Simulation summary

| Crystal | System | Method | Minimum S-Hf distance between adsorbate S and surface Hf [Å] | Minimum S-O distance between adsorbate S and surface O [Å] |
|---|---|---|---|---|
| S adatom on clean m-HfO2(-111) | coverage 0.76 per nm² | r²SCAN+rVV10 | 2.60 | 1.73 |